compound  space group  case  method  result  expt.
InP  -  (110) film, about 8 Å thick, with Bi for the outermost P  r2SCAN+D3(BJ)  calculated min. direct gap 0.388 eV  -
ordered In0.5Al0.5N  Pmc21  (010) surface, film thickness 5.8 Å  PBE  surface energy per unit area 1.35 J m⁻²  -
zinc-blende CdTe  F-43m  (110) surface, 9.2 Å film  PBEsol  IP 5.28 eV  ionisation energy = 5.78 eV ((110) face, photothreshold)
InGa2BP4  P3m1  Cd substituting for In, 1 in 4  PBE  substitution energy E_sub 0.44 eV  -
gold  -  film with its surfaces parallel to the (111) planes, ca. 12 Å thick, outermost gold exchanged for copper  PBE  E_vac − E_F 4.39 eV  -
RuAl2  Fm-3m  -  optB88-vdW  DOS near E_F (about ±0.2 eV) 0.396 states/eV per atom; average band velocity magnitude at E_F 7.885 10⁵ m/s  -
HfZrSn2S8  Pm  sheet, 1 layer  optB88-vdW  IP 6.84 eV  -
NiO2  -  neutral Ni vacancy in a sheet, under -1.5% of biaxial strain in its plane, 36-atom cell  PBEsol+U  IP 8.13 eV  -
ordered Hf0.5Ti0.5Si2  Amm2  (010) surface, film thickness 7.2 Å  PET-OMAD-S (machine-learned potential)  surface energy per unit area 2.02 J m⁻²  -
TaP  P-6m2  (11-20) surface, 8.2 Å film  WC  E_vac − E_F 4.27 eV  -
Bi2SrO4  C2/m  free-standing 2D crystal, N = 2 layers  PBE+D3(BJ)  energy of cleavage 0.46 J m⁻²  -
AlGaBAs3  P3m1  point defect Zn_Ga, 1 out of 9  r2SCAN  lattice parameter along the a axis 3.794 Å; cell length c 9.500 Å; average of the 4 shortest interatomic distances from the doping site 2.384 Å; relative change in mean atomic volume -0.326 %  -